Cu2NbVO6 (R3), -4.5% uniaxial strain along [0001] / r2SCAN meta-GGA (remark: doubtful) / hole eff. mass (directional harmonic avg.): 2.984 m_e
YScMg6 (P4/mmm, no. 123) / DFT (PBEsol) / formation energy per atom: 0.0 eV per atom
In5SiS4 (I4/m, no. 87) / DFT (PBEsol) / lowest q = 0 optical phonon frequency ν_opt (minus sign if imaginary): 67.89 cm-1
Au3PS4 (P-43m, no. 215) / r2SCAN meta-GGA / lowest q = 0 optical phonon frequency ν_opt (minus sign if imaginary): -35.41 cm-1